RbK4CuBi2 [R-3m] by PBEsol => C13 4.23 GPa, C33 37.51 GPa, C44 0.93 GPa, Poisson's ratio (Hill) 0.364